First-principles data

SrAgSn [Pnma] / DFT-PBE / ρ: 6.27 g/cm³ / signed distance to the hull of all other phases (positive above): -40 meV atom⁻¹ / cohesion energy: 2.95 eV/atom / DOS(E<sub>F</sub>): 0.60 per eV per atom
Sc<sub>2</sub>Zr<sub>3</sub>Pt<sub>3</sub> intermetallic [P6<sub>3</sub>/mcm] / DFT-r2SCAN / ρ: 10.08 g/cm³ / signed distance to the hull of all other phases (positive above): 67 meV atom⁻¹ / cohesion energy: 6.24 eV/atom / DOS(E<sub>F</sub>): 0.81 per eV per atom
CeRhSb [Pnma] / DFT-r2SCAN / ρ: 8.95 g/cm³ / signed distance to the hull of all other phases (positive above): -34 meV atom⁻¹ / cohesion energy: 5.07 eV/atom / DOS(E<sub>F</sub>): 0.98 per eV per atom
Y<sub>2</sub>Ni<sub>6</sub>In intermetallic [I4<sub>1</sub>/amd] / DFT-r2SCAN / ρ: 8.16 g/cm³ / cohesion energy: 4.63 eV/atom / DOS(E<sub>F</sub>): 0.834 per eV per atom
BaAu intermetallic [P6<sub>3</sub>/mmc] / DFT-PBE / ρ: 7.33 g/cm³ / signed distance to the hull of all other phases (positive above): 43 meV atom⁻¹ / cohesion energy: 3.17 eV/atom / DOS(E<sub>F</sub>): 0.62 per eV per atom
Ca<sub>5</sub>Pd<sub>2</sub>Si (calcium palladium silicide) [I4/mcm] / DFT-r2SCAN / ρ: 3.48 g/cm³ / cohesion energy: 3.47 eV/atom / DOS(E<sub>F</sub>): 0.507 per eV per atom
CaBiO<sub>2</sub>Cl [R-3m] / r2SCAN+rVV10 / ρ: 5.07 g/cm³ / signed distance to the hull of all other phases (positive above): 186 meV atom⁻¹ / cohesion energy: 4.46 eV/atom
AsTeI [P6<sub>3</sub>mc] / vdW-DF3-opt2 / ρ: 5.78 g/cm³ / signed distance to the hull of all other phases (positive above): -40 meV atom⁻¹
ilmenite-type ZnGeO<sub>3</sub> / DFT-r2SCAN / ρ: 6.26 g/cm³ / signed distance to the hull of all other phases (positive above): 10 meV atom⁻¹ / cohesion energy: 4.53 eV/atom
LaAl<sub>2</sub> intermetallic [P6/mmm] / DFT-r2SCAN / ρ: 4.15 g/cm³ / signed distance to the hull of all other phases (positive above): 26 meV atom⁻¹ / cohesion energy: 4.22 eV/atom / DOS(E<sub>F</sub>): 0.53 per eV per atom; vs experiment: LaAl2 (Fd-3m): density = 4.74 g/cm³ (X-ray density)
cubic CsPbF<sub>3</sub> [Pm-3m] / DFT-r2SCAN / ρ: 5.84 g/cm³ / signed distance to the hull of all other phases (positive above): 12 meV atom⁻¹ / cohesion energy: 3.92 eV/atom; vs experiment: density = 6 g/cm³
LiAl<sub>3</sub>Ti<sub>2</sub>O<sub>9</sub> (lithium aluminum titanium oxide) [P-3] / DFT-PBEsol / ρ: 3.89 g/cm³
KCaH<sub>3</sub> (potassium calcium hydride) [Pm-3m] / DFT-r2SCAN / ρ: 1.55 g/cm³ / signed distance to the hull of all other phases (positive above): 37 meV atom⁻¹ / cohesion energy: 2.47 eV/atom
K<sub>4</sub>Tl<sub>16</sub>U<sub>5</sub>O<sub>25</sub> (potassium thallium uranium oxide) [Cm] / DFT-PBEsol / ρ: 8.66 g/cm³
AlOCl [Pmmn] / r2SCAN+rVV10 / ρ: 2.96 g/cm³ / signed distance to the hull of all other phases (positive above): 5 meV atom⁻¹ / cohesion energy: 5.32 eV/atom; vs experiment: density = 2.6 g/cm³ (powder, X-ray density, X-ray diffraction)
ZnF2 [Fm-3m] / DFT-r2SCAN / ρ: 5.54 g/cm³ / signed distance to the hull of all other phases (positive above): 128 meV atom⁻¹ / cohesion energy: 3.54 eV/atom; vs experiment: ZnF2 (P42/mnm): cohesive energy = 3.63 eV per atom (heats of formation); ZnF2 (tetragonal, P42/mnm): density = 4.9 g/cm³
KVO3 [Pbcm] / DFT-r2SCAN / ρ: 2.93 g/cm³ / signed distance to the hull of all other phases (positive above): -19 meV atom⁻¹ / cohesion energy: 5.35 eV/atom; vs experiment: density = 2.9 g/cm³ (orthorhombic, directly measured)
AcPdGaSi<sub>2</sub> (actinium palladium gallium silicide) [I4mm] / DFT-r2SCAN / ρ: 7.63 g/cm³ / cohesion energy: 4.65 eV/atom / DOS(E<sub>F</sub>): 0.356 per eV per atom
Ir<sub>6</sub>BeSn<sub>5</sub>B (iridium beryllium tin boride) [P-6] / DFT-r2SCAN / ρ: 13.45 g/cm³ / signed distance to the hull of all other phases (positive above): 351 meV atom⁻¹ / cohesion energy: 5.31 eV/atom / DOS(E<sub>F</sub>): 0.39 per eV per atom
Ba<sub>2</sub>PdO<sub>2</sub>Cl<sub>2</sub> [I4/mmm] / r2SCAN+rVV10 / ρ: 5.64 g/cm³ / signed distance to the hull of all other phases (positive above): 26 meV atom⁻¹ / cohesion energy: 4.81 eV/atom
L21 Co<sub>2</sub>FeSi / DFT-r2SCAN / ρ: 7.63 g/cm³ / signed distance to the hull of all other phases (positive above): -54 meV atom⁻¹ / cohesion energy: 5.11 eV/atom / DOS(E<sub>F</sub>): 0.17 per eV per atom
Y<sub>2</sub>GaBr (yttrium gallium bromide) [P-3m1] / DFT-r2SCAN / ρ: 4.93 g/cm³ / cohesion energy: 3.97 eV/atom / DOS(E<sub>F</sub>): 0.517 per eV per atom
CaRu3B2 [P6/mmm] / DFT-r2SCAN / ρ: 7.66 g/cm³ / signed distance to the hull of all other phases (positive above): 59 meV atom⁻¹ / cohesion energy: 5.84 eV/atom / DOS(E<sub>F</sub>): 0.68 per eV per atom
Y<sub>3</sub>Ga<sub>5</sub>O<sub>12</sub> (yttrium gallium oxide) [Ia-3d] / DFT-r2SCAN / ρ: 5.79 g/cm³ / signed distance to the hull of all other phases (positive above): -49 meV atom⁻¹ / cohesion energy: 5.85 eV/atom; vs experiment: density = 5.73 g/cm³ (garnet)